Simulation summary

At the r²SCAN level, cubic In₂O₃ (Ia-3) doped with 1.9×10²¹ cm⁻³ Ce (6.25% of the In sites) (dopants: neutral and periodic, site neighbors: 6 O, lattice: undoped r2SCAN, site symmetry: 2, SOC: off) (remark: not checked against measurements; another form is close in energy, and other methods may prefer it; the band is ill-defined, so it's taken as rigid; dopant states pin the Fermi level, so the carrier count is an estimate) shows a Fermi level above the conduction band edge of 1.007 eV.
At the rev-vdW-DF2 level, SiH₃SiH₂/C₆H₆-covered tetragonal MoSi₂(112) (Si-terminated, 1.8 C₆H₆/nm²) (supercell area of 1.65 nm²) (remark: this method missed its lab check on clean surfaces; the clean surface's cell may differ in width) shows a change in adsorption energy from the clean surface (positive if weaker) of 0.15 eV.
According to r²SCAN+rVV10, one HF molecule in a-As₂Se₃ (at the transition state in the bottleneck of one simulation cell, centered 1.81 Å from the nearest atom of the unperturbed glass, shortest contact H···Se 2.14 Å) (remark: a learned potential made the glass; a lower path may be missing) has a Bader charge of the molecule of -0.10 e, a bond length in the molecule of 0.961 Å, a largest displacement of an atom of the glass of 3.40 Å, a strain energy of the glass of 0.48 eV and a strain energy that stays once the gas is removed of 0.10 eV.
According to HSE, an O vacancy with added 2 H near the interface of SiO2 on Si(001) (model 2) (0.8 Å from interface 1 on the Si side) (remark: one site in one model; not checked against measurements) has a binding energy (positive if bound) relative to 2 free H atoms (charge 0 before and after) of 4.52 eV, a binding energy (positive if bound) relative to 2 free H atoms (Fermi level at the VBM of Si) of 4.52 eV, a binding energy (positive if bound) relative to 2 free H atoms (Fermi level at mid-gap of Si) of 4.52 eV and a binding energy (positive if bound) relative to 2 free H atoms (Fermi level at the CBM of Si) of 4.52 eV.
According to DD-r²SCAN, C on P's site next to Se on P's site in zinc-blende InP (F-43m) (in its lowest form at each charge) has a lowest principal value of the elastic dipole (positive if it expands the crystal) (charge 0) of -6.9 eV, a middle principal value of the elastic dipole (positive if it expands the crystal) (charge 0) of -6.8 eV and a highest principal value of the elastic dipole (positive if it expands the crystal) (charge 0) of -5.9 eV.
According to HSE, the silicon–silicon complex (Si_Y–Si_Y) in cubic yttrium(III) oxide (charge +1, spin 1/2, on the Y site with 6 O at a mean 2.28 Å and the Y site with 6 O at a mean 2.28 Å, about C1 symmetry, nucleus: O with 4 Y at 2.20 to 2.33 Å, 3.99 Å from the atom with the most spin) (remark: this charge is never the stable one) has a net p spin on the atom (in its PAW sphere) of 0.010 electrons.
At the r²SCAN-D4//ωB97X-D3(BJ) level, the gas-phase reaction Hf(CH3O)(MeCp)2(CH3) + SiH(NH2)3 → HfH(CH3O)(MeCp)(CH3) + Si(NH2)3(cyclo[C(CH3)CHCHCHCH]) (second reactant: a molecular model of a hydride on nitride; surface modeled: silicon nitride) (remark: not checked against measurements) shows a reaction enthalpy at 298 K of 158.0 kJ/mol.
According to PBE0-D3(BJ)/SMD//B3LYP-D4, oxidation of the Ge-Ge bond of cluster-model germanium, GeH(GeH₃)(OH)-GeH₃, by peracetic acid (PAA) with added HF in water (3 additional explicit water molecules, 1 M preassociated etchant, stepwise oxidation) (remark: this method missed its lab check; B3LYP-D4 and ωB97M-V disagree, so the saddle may be misplaced; ωB97M-V's barriers for Ge and SiGe are far above those from measured etch rates) has a Gibbs energy barrier at 25 °C (largest rise from the reactants or any minimum reached first) of 93.7 kJ/mol and a log10 of the Eyring rate per bond in s⁻¹ (25 °C, 1 mol/L of preassociated etchant) of -3.6.
According to PBEsol on HSE06 geometries, the oxygen–zirconium complex (Oᵢ–Zr_In) in bixbyite indium sesquioxide (#206) (charge 0, spin 1/2, on the In site with 6 O at a mean 2.19 Å, about C1 symmetry, nucleus: In with 6 O at 2.13 to 2.27 Å, 3.11 Å from the atom with the most spin) (remark: this charge is never the stable one; the isotropic part lacks core polarization) has an isotropic ¹¹⁵In hyperfine coupling a of -49.2 MHz and an axial ¹¹⁵In hyperfine coupling b (A∥ = a + 2b) of -1.07 MHz.
According to LAK with a full core hole on r²SCAN geometries, the O atom (of those within 4 Å) whose 1s level changes most at an O vacancy (charge 0) in non-crystalline Ga-Zn oxide of metal composition Ga:Zn = 2:1 (remark: such values missed their lab check; a learned potential made the glass; some sites include a lasting rearrangement of the glass) has an onset of the O K-edge absorption (where the cross-section reaches 0.25 Mb, with 1 eV broadening, calibrated to ZnO's measured peak, mean over 32 sites) of 532.27 eV, an onset of the O K-edge absorption (where the cross-section reaches 0.25 Mb, with 1 eV broadening, calibrated to ZnO's measured peak, lowest of 32 sites) of 531.24 eV, an onset of the O K-edge absorption (where the cross-section reaches 0.25 Mb, with 1 eV broadening, calibrated to ZnO's measured peak, highest of 32 sites) of 533.14 eV, a scatter (1σ) of the onset of the O K-edge absorption (over 32 sites) of 0.48 eV, an onset of the O K-edge absorption (where the cross-section reaches 0.25 Mb, with 1 eV broadening, calibrated to ZnO's measured peak, mean over the 11 sites where it's bonded to 2 Ga and 1 Zn) of 532.12 eV and an onset of the O K-edge absorption (where the cross-section reaches 0.25 Mb, with 1 eV broadening, calibrated to ZnO's measured peak, mean over the 13 sites where it's bonded to 3 Ga) of 532.54 eV.
According to DFT-LDA, Mg/Zr co-substituted wurtzite AlN with cation-site fractions of 8.33% Mg and 8.33% Zr (+1% biaxially strained (0001) film, disorder represented by a single Al₄₀Mg₄Zr₄N₄₈ SQS, concerted polarization flip through the flat-layered hexagonal structure) (remark: not checked against measurements) has a switching barrier of 223.5 meV per formula unit, an energy of the reversed state relative to the start, with the dopants left in place of 1.8 meV per formula unit and a spontaneous polarization (half the charge switched along c) of 118.0 μC/cm².
At the rev-vdW-DF2 level, the band of the rock of CH3 bonded to Si (mixed with the antisymmetric Si-C stretch of CH3 bonded to Si; the 3rd highest in wavenumber of 3 such; one mode per cell) at the reacting site before the step O-SiMe3* + BCl3 → O-BCl2* + SiMe3Cl (earlier: SiMe3(NMe2) binds at O-H and loses NMe2 as HNMe2) on low-cristobalite SiO₂(101) (single-silanol coverage: 4.9 nm⁻²) (1.6 nm² surface cell) (remark: such values missed their lab check in r2SCAN+rVV10) shows a harmonic wavenumber of 678 cm-1.
According to rev-vdW-DF2, Pd/GaAs(110) (single adatom, bare surface) (remark: the same calculation in r2SCAN+rVV10 missed its lab check on barriers; it lies within the top layers, so is no ordinary adatom) has a hopping diffusion barrier in the easiest direction of 0.458 eV.
At the HSE06 on r²SCAN geometries level, an O atom (neighbours Ga at 1.88 Å (which has 4 O), In at 2.07 Å (5 O), In at 2.12 Å (5 O); 2.76 Å from the defect) at an O vacancy with one H 4.1 Å away (charge +1; as H on metal; the missing O was bonded to 2 Ga and 1 Zn; the metals nearest to the vacant site are Zn at 2.0 Å, Ga at 2.5 Å, Ga at 3.3 Å, In at 3.6 Å and In at 3.7 Å) in low-density a-InGaZnO₄ (ρ = 4.75 g/cm³) (remark: such values missed their lab check; a learned potential made the glass; includes a lasting rearrangement of the glass) shows a quadrupole coupling C_Q of ¹⁷O of 5.70 MHz and a field-gradient asymmetry η of 0.44.
At the DD-RSH-CAM level, tantalum incorporated on the aluminum sublattice (Ta_Al) in cubic ordered In₀.₂₅Al₀.₇₅As (#215) (atomically ordered alloy) (remark: a charge may not be stable) shows a lowest stable charge of -1 e.
According to GGA-PBEsol, atomic Si_ads on the (100) face of cubic Cu (copper) (#225) (unreconstructed vicinal (9 1̄ 1) surface, steps along [011], terrace width 11.4 Å, one Si per 7.6 Å of step length, Si at a step site, bound to 2 step-edge and 2 terrace Cu atoms) has a height above the unrelaxed step edge of 1.34 Å, an offset from the unrelaxed step edge towards the lower terrace of -1.25 Å and a shortest Si-Cu distance of 2.29 Å.